Relaxed structures from a DFT study of P in place of N at the 180° domain wall on (21-30) in wurtzite GaN

They can include metastable forms and reference structures, such as a clean host or a free molecule. Learned potentials proposed many of the starting structures, and made any amorphous part.

The defect with the wall at one place (Ga108N107P), relaxed in r2SCAN+rVV10:
216
Lattice="10.3488 0 0 0 8.4054 0 -0.0001 2.9988 28.1843" pbc="T T T"
N 2.782 0.244 0.402
N 7.954 0.248 0.402
Ga 4.757 0.262 0.408
Ga 9.928 0.264 0.415
N 0.198 2.028 0.769
Ga 2.173 2.011 0.762
N 5.367 2.032 0.755
Ga 7.342 2.016 0.757
N 2.777 5.661 1.452
Ga 4.756 5.666 1.462
N 7.948 5.663 1.453
Ga 9.927 5.668 1.47
Ga 2.147 7.445 1.758
Ga 7.32 7.447 1.758
N 0.208 7.455 1.773
N 5.382 7.455 1.769
N 2.793 2.655 2.467
Ga 4.733 2.653 2.459
N 7.965 2.656 2.465
Ga 9.906 2.653 2.465
N 0.205 4.445 2.812
N 5.379 4.445 2.809
Ga 2.147 4.45 2.8
Ga 7.321 4.451 2.801
N 2.786 8.056 3.495
Ga 4.732 8.059 3.501
N 7.961 8.057 3.495
Ga 9.907 8.06 3.504
Ga 2.147 1.447 3.846
Ga 7.321 1.448 3.846
N 0.2 1.451 3.848
N 5.374 1.451 3.845
N 2.787 5.052 4.534
Ga 4.733 5.051 4.539
N 7.961 5.052 4.535
Ga 9.907 5.051 4.541
N 0.2 6.851 4.877
Ga 2.149 6.852 4.875
N 5.374 6.851 4.877
Ga 7.323 6.853 4.876
N 2.788 2.052 5.575
Ga 4.737 2.05 5.576
N 7.961 2.052 5.575
Ga 9.91 2.051 5.576
N 0.2 3.851 5.917
Ga 2.146 3.852 5.912
N 5.374 3.851 5.918
Ga 7.32 3.852 5.913
N 2.787 7.451 6.607
Ga 4.734 7.454 6.607
N 7.961 7.451 6.608
Ga 9.909 7.455 6.606
Ga 2.146 0.843 6.948
Ga 7.319 0.843 6.95
N 0.2 0.845 6.953
N 5.374 0.846 6.956
N 2.793 4.458 7.641
N 7.967 4.458 7.644
Ga 9.909 4.452 7.65
Ga 4.735 4.452 7.652
N 0.204 6.247 7.985
Ga 2.145 6.248 7.993
N 5.379 6.247 7.988
Ga 7.32 6.25 7.995
N 2.798 1.448 8.678
N 7.97 1.449 8.682
Ga 4.735 1.456 8.693
Ga 9.908 1.457 8.686
N 0.191 3.239 8.994
Ga 2.17 3.236 8.986
N 5.363 3.241 9.001
Ga 7.343 3.237 8.99
N 2.782 6.866 9.697
Ga 4.757 6.885 9.697
N 7.953 6.87 9.7
Ga 9.929 6.886 9.692
Ga 2.172 8.637 10.034
Ga 7.343 8.64 10.04
N 0.198 8.654 10.032
N 5.368 8.654 10.047
N 2.234 3.848 10.828
N 7.407 3.849 10.831
Ga 0.259 3.865 10.829
Ga 5.433 3.864 10.839
Ga 2.848 5.615 11.18
N 4.822 5.634 11.181
Ga 8.021 5.617 11.183
N 9.996 5.632 11.171
Ga 0.258 9.271 11.865
N 2.239 9.263 11.87
Ga 5.434 9.267 11.888
N 7.411 9.265 11.878
Ga 2.869 2.641 12.182
Ga 8.041 2.644 12.186
N 4.806 2.65 12.199
N 9.98 2.652 12.185
Ga 0.283 6.25 12.873
N 2.224 6.253 12.888
Ga 5.457 6.251 12.886
N 7.398 6.253 12.894
Ga 2.871 8.05 13.216
N 4.812 8.044 13.234
N 9.979 8.042 13.192
Ga 8.038 8.05 13.224
N 2.23 3.25 13.922
Ga 0.283 3.261 13.915
Ga 5.457 3.253 13.933
N 7.403 3.253 13.926
Ga 2.867 5.047 14.273
Ga 8.045 5.049 14.28
N 4.816 5.051 14.276
N 9.992 5.055 14.266
N 2.228 8.649 14.948
Ga 0.281 8.656 14.9
Ga 5.46 8.65 14.964
N 7.402 8.649 14.961
Ga 2.869 2.041 15.301
N 4.817 2.042 15.312
Ga 8.037 2.045 15.305
N 9.986 2.037 15.271
N 2.222 5.649 16.006
Ga 5.464 5.647 16.006
N 7.412 5.649 16.015
Ga 0.273 5.66 16.003
Ga 2.879 7.445 16.323
N 4.813 7.443 16.335
N 9.985 7.476 16.274
Ga 8.031 7.458 16.36
Ga 0.276 2.646 16.989
N 2.226 2.639 17.034
Ga 5.462 2.642 17.046
N 7.405 2.638 17.044
N 9.983 4.413 17.346
Ga 2.88 4.435 17.369
N 4.814 4.44 17.377
Ga 8.03 4.442 17.407
Ga 0.361 8.183 17.917
N 2.291 8.07 18.058
Ga 5.382 8.061 18.079
N 7.316 8.067 18.064
Ga 8.033 9.836 18.436
Ga 2.877 9.874 18.443
N 9.989 9.905 18.408
N 4.812 9.874 18.45
Ga 0.358 4.807 19.097
N 2.289 4.986 19.13
Ga 5.383 5.013 19.137
N 7.317 4.99 19.133
Ga 2.818 6.839 19.491
N 4.786 6.843 19.492
Ga 7.761 6.839 19.492
P 9.971 6.841 19.497
Ga 0.269 10.375 20.2
N 2.219 10.423 20.188
Ga 5.467 10.438 20.189
N 7.414 10.424 20.184
Ga 8.037 3.832 20.523
Ga 2.875 3.812 20.553
N 4.812 3.823 20.553
N 9.989 3.759 20.555
N 2.291 7.448 21.281
Ga 5.383 7.446 21.258
N 7.316 7.449 21.274
Ga 0.362 7.497 21.464
Ga 8.031 9.229 21.589
Ga 2.881 9.263 21.596
N 4.815 9.265 21.589
N 9.984 9.268 21.659
Ga 0.272 4.435 22.274
N 2.222 4.434 22.273
Ga 5.464 4.434 22.276
N 7.413 4.439 22.264
N 4.814 6.222 22.645
Ga 8.033 6.246 22.624
Ga 2.88 6.22 22.654
N 9.986 6.223 22.713
Ga 5.457 9.849 23.327
N 7.404 9.85 23.325
N 2.228 9.852 23.331
Ga 0.277 9.88 23.37
Ga 2.871 3.246 23.667
N 4.819 3.245 23.667
Ga 8.045 3.246 23.66
N 9.989 3.266 23.689
Ga 0.279 6.839 24.422
N 2.227 6.839 24.375
Ga 5.46 6.845 24.365
N 7.405 6.842 24.365
Ga 2.871 8.64 24.706
N 4.818 8.643 24.707
Ga 8.045 8.642 24.705
N 9.993 8.647 24.731
Ga 5.456 3.845 25.404
Ga 0.281 3.855 25.421
N 2.225 3.853 25.398
N 7.398 3.852 25.393
N 4.814 5.64 25.749
Ga 2.874 5.642 25.763
Ga 8.042 5.643 25.757
N 9.98 5.637 25.789
N 2.221 9.246 26.439
N 7.394 9.248 26.438
Ga 5.456 9.255 26.447
Ga 0.283 9.258 26.465
Ga 2.849 11.036 26.745
Ga 8.023 11.038 26.744
N 4.827 11.04 26.754
N 10.002 11.042 26.764
Ga 0.259 6.283 27.481
N 2.236 6.263 27.465
Ga 5.434 6.282 27.456
N 7.407 6.267 27.459
Ga 2.848 8.034 27.8
Ga 8.021 8.036 27.8
N 4.822 8.051 27.804
N 9.996 8.052 27.817

The defect with the wall at one place (Ga108N107P), relaxed in r2SCAN+rVV10:
216
Lattice="10.3488 0 0 0 8.4054 0 -0.0001 2.9988 28.1843" pbc="T T T"
N 2.783 0.247 0.381
N 7.956 0.245 0.378
Ga 4.756 0.262 0.389
Ga 9.931 0.263 0.379
N 0.194 2.03 0.721
Ga 2.169 2.015 0.733
N 5.367 2.032 0.731
Ga 7.342 2.013 0.73
N 2.779 5.663 1.428
Ga 4.756 5.665 1.438
N 7.951 5.661 1.42
Ga 9.932 5.669 1.415
Ga 2.148 7.447 1.736
Ga 7.321 7.445 1.732
N 0.21 7.456 1.735
N 5.383 7.454 1.749
Ga 4.732 2.649 2.436
Ga 9.907 2.648 2.423
N 2.792 2.651 2.443
N 7.965 2.651 2.438
N 0.211 4.44 2.742
Ga 2.151 4.448 2.774
N 5.378 4.442 2.784
Ga 7.318 4.448 2.765
N 2.787 8.057 3.476
Ga 4.732 8.057 3.483
N 7.959 8.053 3.472
Ga 9.906 8.064 3.465
Ga 2.144 1.447 3.829
N 5.373 1.449 3.826
Ga 7.323 1.445 3.823
N 0.197 1.454 3.816
Ga 9.908 5.054 4.45
N 2.787 5.047 4.51
Ga 4.729 5.048 4.514
N 7.961 5.048 4.498
N 0.203 6.84 4.821
Ga 2.152 6.848 4.855
N 5.371 6.846 4.862
Ga 7.32 6.845 4.851
N 2.777 2.048 5.565
Ga 4.725 2.046 5.556
N 7.967 2.048 5.555
Ga 9.916 2.059 5.553
N 0.204 3.875 5.825
N 5.376 3.842 5.885
Ga 7.309 3.844 5.873
Ga 2.158 3.857 5.91
Ga 9.912 7.45 6.539
N 2.783 7.442 6.594
Ga 4.727 7.446 6.595
N 7.963 7.443 6.584
N 0.205 0.811 6.896
N 5.375 0.839 6.927
Ga 7.309 0.834 6.919
Ga 2.158 0.841 6.957
Ga 9.827 4.582 7.467
N 2.872 4.466 7.614
Ga 4.806 4.46 7.629
N 7.898 4.469 7.608
Ga 2.155 6.236 7.985
N 0.2 6.304 7.958
N 5.376 6.273 8
Ga 7.311 6.273 7.993
Ga 9.83 1.206 8.647
N 2.871 1.389 8.683
Ga 4.805 1.412 8.687
N 7.9 1.386 8.68
P 0.217 3.241 9.047
Ga 2.427 3.238 9.042
N 5.402 3.242 9.042
Ga 7.37 3.239 9.041
N 2.774 6.824 9.734
Ga 4.721 6.837 9.739
N 7.969 6.822 9.738
Ga 9.919 6.775 9.75
N 0.199 8.564 10.105
Ga 2.151 8.636 10.073
N 5.376 8.628 10.103
Ga 7.313 8.617 10.103
N 2.873 3.849 10.824
Ga 4.806 3.845 10.808
N 7.898 3.847 10.83
Ga 9.826 3.897 11.014
Ga 2.158 5.629 11.139
N 5.374 5.664 11.139
Ga 7.308 5.662 11.146
N 0.205 5.668 11.209
N 2.775 9.244 11.814
Ga 4.725 9.239 11.826
N 7.967 9.239 11.823
Ga 9.917 9.24 11.824
Ga 2.156 2.646 12.174
N 5.375 2.622 12.195
Ga 7.309 2.619 12.204
N 0.203 2.622 12.263
N 2.785 6.249 12.875
Ga 4.731 6.249 12.877
N 7.961 6.251 12.881
Ga 9.912 6.28 12.92
N 5.37 8.05 13.217
N 0.2 8.071 13.239
Ga 2.144 8.051 13.21
Ga 7.318 8.051 13.217
N 2.784 3.241 13.915
Ga 4.729 3.244 13.915
N 7.962 3.239 13.925
Ga 9.911 3.238 13.972
N 0.197 5.047 14.281
Ga 2.144 5.042 14.255
N 5.372 5.042 14.257
Ga 7.318 5.039 14.255
N 2.792 8.657 14.943
N 7.964 8.658 14.948
Ga 4.733 8.65 14.954
Ga 9.908 8.659 14.971
N 0.209 2.036 15.338
Ga 2.148 2.042 15.306
N 5.376 2.04 15.299
Ga 7.315 2.041 15.313
N 2.795 5.647 15.988
N 7.968 5.646 15.989
Ga 4.733 5.655 15.997
Ga 9.907 5.658 16.015
N 0.187 7.441 16.314
Ga 2.167 7.437 16.294
N 5.362 7.44 16.304
Ga 7.341 7.435 16.295
N 2.783 2.665 17.009
Ga 4.756 2.681 17.007
N 7.954 2.662 17.015
Ga 9.931 2.682 17.032
Ga 2.169 4.435 17.35
Ga 7.342 4.433 17.35
N 0.194 4.451 17.367
N 5.368 4.45 17.354
N 7.407 8.047 18.137
N 2.236 8.051 18.137
Ga 5.433 8.065 18.143
Ga 0.261 8.066 18.15
Ga 2.848 9.819 18.492
N 4.823 9.835 18.489
Ga 8.017 9.814 18.496
N 9.992 9.831 18.503
Ga 0.263 5.065 19.204
N 2.242 5.06 19.188
Ga 5.434 5.063 19.196
N 7.413 5.058 19.186
Ga 2.87 6.845 19.492
Ga 8.043 6.842 19.492
N 4.808 6.852 19.503
N 9.982 6.852 19.507
Ga 0.284 10.455 20.2
N 2.225 10.458 20.2
Ga 5.457 10.455 20.193
N 7.397 10.457 20.202
Ga 2.87 3.848 20.535
N 4.811 3.842 20.543
Ga 8.043 3.847 20.535
N 9.985 3.842 20.547
Ga 0.283 7.457 21.238
N 2.23 7.454 21.23
Ga 5.458 7.456 21.236
N 7.404 7.453 21.229
Ga 8.043 9.249 21.581
Ga 2.869 9.25 21.58
N 4.816 9.253 21.579
N 9.99 9.253 21.582
Ga 0.283 4.448 22.275
N 2.229 4.449 22.27
Ga 5.457 4.448 22.273
N 7.403 4.448 22.269
Ga 2.867 6.249 22.61
N 4.816 6.248 22.611
Ga 8.041 6.249 22.61
N 9.99 6.247 22.611
Ga 0.28 9.853 23.311
N 2.229 9.854 23.31
Ga 5.454 9.852 23.311
N 7.402 9.854 23.309
Ga 2.87 3.249 23.648
Ga 8.044 3.248 23.646
N 4.816 3.248 23.652
N 9.99 3.248 23.651
N 2.229 6.848 24.342
N 7.403 6.847 24.341
Ga 0.281 6.851 24.34
Ga 5.456 6.851 24.341
Ga 2.871 8.645 24.684
N 4.816 8.647 24.69
Ga 8.045 8.645 24.682
N 9.99 8.647 24.687
Ga 0.281 3.849 25.384
Ga 5.455 3.848 25.387
N 2.224 3.855 25.378
N 7.397 3.854 25.376
Ga 2.87 5.646 25.729
N 4.811 5.644 25.722
Ga 8.045 5.645 25.727
N 9.986 5.643 25.72
N 7.392 9.25 26.413
Ga 0.282 9.258 26.421
N 2.22 9.251 26.416
Ga 5.455 9.258 26.427
Ga 2.847 11.039 26.724
N 4.827 11.043 26.735
Ga 8.02 11.037 26.721
N 9.999 11.041 26.728
Ga 0.261 6.282 27.426
N 2.236 6.266 27.434
Ga 5.433 6.282 27.431
N 7.408 6.263 27.431
Ga 2.847 8.036 27.775
Ga 8.017 8.034 27.768
N 9.992 8.05 27.766
N 4.822 8.051 27.782

The defect with the wall at one place (Ga108N107P), relaxed in r2SCAN+rVV10:
216
Lattice="10.3488 0 0 0 8.4054 0 -0.0001 2.9988 28.1843" pbc="T T T"
N 2.781 0.247 0.391
N 7.954 0.248 0.391
Ga 4.756 0.263 0.398
Ga 9.929 0.264 0.398
N 0.193 2.032 0.74
Ga 2.169 2.015 0.743
N 5.367 2.033 0.741
Ga 7.342 2.015 0.743
N 2.776 5.66 1.438
Ga 4.755 5.664 1.45
N 7.949 5.661 1.439
Ga 9.929 5.665 1.448
Ga 2.146 7.445 1.742
Ga 7.32 7.445 1.743
N 0.208 7.453 1.752
N 5.382 7.453 1.755
Ga 4.732 2.652 2.445
Ga 9.906 2.653 2.442
N 2.791 2.654 2.45
N 7.965 2.655 2.451
N 0.204 4.443 2.793
Ga 2.147 4.449 2.786
N 5.379 4.443 2.797
Ga 7.321 4.45 2.787
N 2.786 8.056 3.479
Ga 4.732 8.058 3.487
N 7.96 8.056 3.48
Ga 9.906 8.059 3.481
N 0.199 1.45 3.826
Ga 2.147 1.446 3.83
N 5.373 1.45 3.832
Ga 7.321 1.447 3.832
N 2.786 5.049 4.521
Ga 4.733 5.049 4.527
N 7.96 5.05 4.522
Ga 9.907 5.049 4.522
N 0.2 6.85 4.85
N 5.373 6.85 4.862
Ga 2.149 6.851 4.858
Ga 7.322 6.852 4.86
N 2.787 2.049 5.56
Ga 4.736 2.048 5.565
N 7.96 2.05 5.562
Ga 9.91 2.049 5.556
N 0.2 3.847 5.897
Ga 2.146 3.848 5.899
N 5.373 3.849 5.907
Ga 7.319 3.849 5.901
N 2.787 7.45 6.59
Ga 4.733 7.454 6.592
N 7.96 7.451 6.591
Ga 9.908 7.457 6.573
N 0.199 0.846 6.935
Ga 2.146 0.841 6.936
N 5.373 0.845 6.948
Ga 7.319 0.843 6.94
N 2.792 4.45 7.631
Ga 4.735 4.446 7.644
Ga 9.908 4.446 7.63
N 7.966 4.456 7.632
N 0.206 6.243 7.937
Ga 2.146 6.244 7.972
N 5.375 6.244 7.97
Ga 7.314 6.247 7.975
N 2.797 1.445 8.669
N 7.97 1.447 8.674
Ga 4.736 1.456 8.688
Ga 9.908 1.458 8.671
N 0.186 3.241 8.986
Ga 2.162 3.232 8.98
N 5.37 3.24 8.996
Ga 7.351 3.238 8.986
Ga 9.908 6.889 9.621
N 2.785 6.857 9.675
Ga 4.762 6.884 9.678
N 7.938 6.871 9.68
N 0.202 8.638 10.002
Ga 2.177 8.624 10.02
Ga 7.34 8.641 10.036
N 5.364 8.653 10.045
N 2.225 3.841 10.826
Ga 0.251 3.87 10.829
Ga 5.449 3.861 10.835
N 7.422 3.85 10.833
N 10.001 5.659 11.094
Ga 2.867 5.601 11.152
N 4.825 5.626 11.158
Ga 8.017 5.63 11.182
Ga 0.246 9.263 11.827
N 2.231 9.248 11.861
Ga 5.442 9.26 11.891
N 7.413 9.254 11.878
N 9.971 2.616 12.149
Ga 2.88 2.622 12.159
N 4.806 2.642 12.18
Ga 8.03 2.638 12.2
Ga 0.369 6.387 12.706
N 2.289 6.272 12.86
Ga 5.389 6.263 12.876
N 7.316 6.273 12.864
Ga 8.034 8.037 13.234
Ga 2.877 8.072 13.239
N 9.983 8.097 13.213
N 4.807 8.067 13.258
Ga 0.361 3.015 13.902
N 2.291 3.186 13.927
Ga 5.384 3.218 13.944
N 7.316 3.193 13.933
Ga 2.819 5.037 14.294
N 4.787 5.046 14.293
Ga 7.763 5.038 14.293
P 9.973 5.049 14.292
Ga 0.272 8.576 15.003
N 2.219 8.621 14.988
Ga 5.469 8.638 14.995
N 7.414 8.624 14.986
Ga 8.035 2.033 15.322
Ga 2.873 2.012 15.352
N 4.812 2.022 15.354
N 9.989 1.96 15.353
N 2.289 5.648 16.081
Ga 5.383 5.646 16.059
N 7.316 5.651 16.074
Ga 0.36 5.697 16.261
Ga 8.03 7.431 16.39
Ga 2.879 7.463 16.396
N 4.813 7.464 16.391
N 9.983 7.469 16.459
Ga 0.271 2.636 17.074
N 2.221 2.634 17.075
Ga 5.463 2.635 17.077
N 7.413 2.639 17.065
N 4.812 4.423 17.445
Ga 8.032 4.447 17.424
Ga 2.878 4.42 17.454
N 9.985 4.424 17.512
Ga 5.458 8.05 18.126
N 7.403 8.05 18.124
N 2.227 8.052 18.13
Ga 0.278 8.081 18.167
N 4.817 9.849 18.469
Ga 2.868 9.851 18.473
Ga 8.042 9.851 18.465
N 9.988 9.87 18.49
Ga 0.277 5.038 19.222
N 2.226 5.043 19.175
Ga 5.458 5.043 19.167
N 7.404 5.045 19.165
Ga 2.867 6.846 19.511
N 4.816 6.844 19.506
Ga 8.041 6.847 19.509
N 9.991 6.849 19.528
Ga 0.28 10.46 20.218
N 2.229 10.453 20.205
Ga 5.454 10.45 20.201
N 7.402 10.451 20.199
Ga 2.871 3.845 20.558
N 4.817 3.844 20.551
Ga 8.039 3.845 20.552
N 9.985 3.842 20.589
N 2.229 7.449 21.243
Ga 5.454 7.448 21.238
N 7.402 7.449 21.241
Ga 0.28 7.452 21.255
Ga 2.868 9.249 21.587
N 4.816 9.248 21.585
Ga 8.041 9.25 21.584
N 9.99 9.251 21.595
Ga 0.281 4.448 22.304
N 2.229 4.449 22.286
Ga 5.454 4.446 22.281
N 7.401 4.449 22.281
Ga 2.868 6.248 22.626
N 4.816 6.247 22.623
Ga 8.041 6.248 22.625
N 9.989 6.248 22.635
Ga 5.453 9.85 23.318
Ga 0.278 9.851 23.326
N 2.228 9.851 23.319
N 7.403 9.851 23.317
Ga 2.87 3.245 23.661
N 4.816 3.245 23.662
Ga 8.043 3.246 23.659
N 9.989 3.244 23.675
N 2.228 6.848 24.356
N 7.402 6.847 24.355
Ga 0.281 6.852 24.36
Ga 5.455 6.851 24.352
Ga 2.87 8.645 24.696
N 4.816 8.647 24.701
Ga 8.044 8.645 24.695
N 9.99 8.648 24.706
Ga 0.281 3.847 25.404
Ga 5.455 3.847 25.397
N 2.223 3.853 25.39
N 7.397 3.854 25.388
Ga 2.87 5.645 25.741
N 4.811 5.643 25.733
Ga 8.044 5.645 25.741
N 9.985 5.643 25.738
N 2.219 9.249 26.428
N 7.393 9.249 26.427
Ga 0.281 9.258 26.442
Ga 5.455 9.257 26.439
Ga 2.848 11.038 26.735
N 4.826 11.042 26.745
Ga 8.021 11.038 26.735
N 10 11.041 26.749
Ga 0.259 6.283 27.444
N 2.235 6.265 27.444
Ga 5.433 6.282 27.441
N 7.408 6.265 27.444
Ga 2.846 8.034 27.786
Ga 8.02 8.035 27.785
N 4.821 8.05 27.793
N 9.994 8.05 27.793

The defect with the wall at one place (Ga108N107P), relaxed in r2SCAN+rVV10:
216
Lattice="10.3488 0 0 0 8.4054 0 -0.0001 2.9988 28.1843" pbc="T T T"
N 2.783 0.247 0.39
N 7.956 0.248 0.392
Ga 4.758 0.263 0.398
Ga 9.931 0.264 0.399
N 0.195 2.032 0.739
Ga 2.17 2.015 0.741
N 5.369 2.032 0.74
Ga 7.343 2.016 0.743
N 2.778 5.66 1.438
Ga 4.757 5.664 1.449
N 7.952 5.661 1.44
Ga 9.931 5.665 1.449
Ga 2.148 7.445 1.741
Ga 7.322 7.445 1.745
N 0.211 7.453 1.752
N 5.385 7.453 1.755
N 2.794 2.655 2.448
Ga 4.734 2.652 2.443
Ga 9.908 2.653 2.441
N 7.967 2.655 2.451
N 0.207 4.443 2.794
Ga 2.149 4.449 2.786
N 5.382 4.443 2.796
Ga 7.324 4.45 2.789
N 2.79 8.056 3.477
Ga 4.735 8.058 3.486
N 7.963 8.056 3.482
Ga 9.909 8.059 3.481
N 0.202 1.45 3.823
Ga 2.15 1.446 3.826
N 5.377 1.449 3.828
Ga 7.323 1.447 3.831
N 2.79 5.049 4.52
Ga 4.736 5.05 4.526
N 7.963 5.05 4.525
Ga 9.91 5.051 4.523
N 0.203 6.851 4.851
Ga 2.152 6.851 4.855
N 5.377 6.85 4.862
Ga 7.326 6.852 4.864
N 2.791 2.049 5.554
Ga 4.739 2.047 5.559
Ga 9.912 2.049 5.551
N 7.964 2.05 5.56
N 0.204 3.845 5.898
Ga 2.152 3.847 5.9
N 5.377 3.846 5.904
Ga 7.325 3.849 5.907
N 2.792 7.452 6.586
Ga 4.741 7.451 6.594
N 7.964 7.455 6.599
Ga 9.913 7.457 6.579
N 0.203 0.85 6.931
Ga 2.15 0.845 6.93
N 5.378 0.846 6.941
Ga 7.324 0.85 6.941
N 2.791 4.443 7.632
Ga 4.739 4.447 7.634
N 7.965 4.447 7.639
Ga 9.912 4.447 7.626
N 0.203 6.246 7.942
Ga 2.148 6.243 7.957
N 5.381 6.245 7.973
Ga 7.324 6.245 7.976
Ga 4.742 1.445 8.678
N 2.798 1.451 8.66
N 7.97 1.456 8.674
Ga 9.911 1.454 8.664
N 0.201 3.247 9.016
Ga 2.142 3.238 9.013
N 5.389 3.24 9.014
Ga 7.331 3.251 9.035
N 2.813 6.85 9.679
N 7.968 6.845 9.717
Ga 4.744 6.86 9.704
Ga 9.908 6.856 9.665
N 0.199 8.63 9.989
Ga 2.178 8.629 10.002
N 5.37 8.642 10.032
Ga 7.35 8.64 10.026
N 2.786 3.84 10.718
Ga 4.759 3.868 10.719
N 7.956 3.881 10.748
Ga 9.935 3.9 10.733
Ga 2.224 5.622 11.032
N 0.251 5.67 10.986
N 5.335 5.646 11.071
Ga 7.313 5.645 11.088
N 2.223 9.235 11.849
Ga 0.243 9.263 11.81
N 7.411 9.248 11.87
Ga 5.444 9.259 11.876
Ga 2.862 2.588 12.197
N 4.822 2.62 12.202
Ga 8.008 2.62 12.233
N 9.986 2.598 12.171
Ga 0.342 6.399 12.759
N 2.311 6.264 12.872
Ga 5.339 6.27 12.915
N 7.299 6.289 12.917
Ga 8.029 8.033 13.234
Ga 2.87 8.062 13.232
N 9.975 8.108 13.212
N 4.795 8.079 13.255
Ga 0.359 3.009 13.896
N 2.282 3.186 13.933
Ga 5.382 3.215 13.938
N 7.309 3.198 13.941
Ga 2.814 5.035 14.287
N 4.775 5.034 14.301
Ga 7.751 5.045 14.297
P 9.955 5.032 14.296
Ga 0.266 8.584 15.006
N 2.213 8.621 14.984
Ga 5.465 8.642 14.993
N 7.41 8.631 14.988
Ga 8.033 2.034 15.329
Ga 2.872 2.008 15.357
N 4.808 2.025 15.357
N 9.985 1.965 15.358
N 2.284 5.646 16.078
Ga 5.379 5.646 16.064
N 7.31 5.651 16.082
Ga 0.358 5.7 16.259
Ga 8.024 7.433 16.389
Ga 2.874 7.462 16.392
N 4.809 7.465 16.388
N 9.978 7.47 16.456
Ga 0.268 2.638 17.077
N 2.218 2.634 17.075
Ga 5.459 2.635 17.079
N 7.409 2.642 17.069
N 4.808 4.423 17.448
Ga 8.028 4.449 17.427
Ga 2.874 4.421 17.453
N 9.982 4.427 17.51
Ga 5.454 8.05 18.124
N 2.224 8.052 18.128
N 7.399 8.051 18.125
Ga 0.274 8.081 18.166
N 4.814 9.849 18.47
Ga 2.865 9.85 18.473
Ga 8.039 9.852 18.467
N 9.984 9.871 18.491
Ga 0.274 5.039 19.222
N 2.223 5.043 19.175
Ga 5.455 5.044 19.169
N 7.401 5.046 19.169
Ga 2.864 6.846 19.509
N 4.813 6.845 19.505
Ga 8.038 6.848 19.51
N 9.988 6.85 19.528
Ga 0.277 10.46 20.218
N 2.227 10.453 20.205
Ga 5.452 10.45 20.202
N 7.399 10.452 20.201
Ga 2.869 3.845 20.558
N 4.815 3.844 20.552
Ga 8.036 3.846 20.553
N 9.982 3.842 20.588
N 2.227 7.449 21.242
Ga 5.452 7.448 21.238
N 7.4 7.45 21.241
Ga 0.278 7.452 21.255
Ga 2.866 9.249 21.587
N 4.814 9.248 21.586
Ga 8.039 9.25 21.585
N 9.988 9.251 21.595
Ga 0.279 4.448 22.304
N 2.227 4.449 22.286
Ga 5.453 4.447 22.282
N 7.399 4.449 22.283
Ga 2.867 6.249 22.626
N 4.814 6.247 22.623
Ga 8.039 6.248 22.625
N 9.988 6.249 22.635
Ga 5.452 9.85 23.319
Ga 0.277 9.851 23.326
N 2.227 9.851 23.32
N 7.401 9.852 23.319
Ga 2.87 3.245 23.661
N 4.815 3.245 23.663
Ga 8.042 3.246 23.66
N 9.988 3.244 23.676
N 2.228 6.848 24.356
N 7.402 6.848 24.355
Ga 0.28 6.852 24.36
Ga 5.455 6.851 24.352
Ga 2.87 8.645 24.696
N 4.816 8.647 24.701
Ga 8.044 8.645 24.696
N 9.99 8.648 24.707
Ga 0.281 3.847 25.405
Ga 5.455 3.847 25.397
N 2.223 3.854 25.39
N 7.397 3.854 25.39
Ga 2.87 5.645 25.741
N 4.811 5.643 25.733
Ga 8.044 5.645 25.741
N 9.985 5.643 25.738
N 2.22 9.249 26.428
N 7.394 9.249 26.428
Ga 0.281 9.258 26.442
Ga 5.456 9.257 26.439
Ga 2.848 11.038 26.735
N 4.827 11.041 26.745
Ga 8.021 11.038 26.736
N 10 11.041 26.749
Ga 0.26 6.283 27.443
N 2.235 6.265 27.443
Ga 5.434 6.282 27.441
N 7.409 6.265 27.444
Ga 2.848 8.034 27.785
N 4.822 8.05 27.792
Ga 8.021 8.035 27.787
N 9.995 8.05 27.794
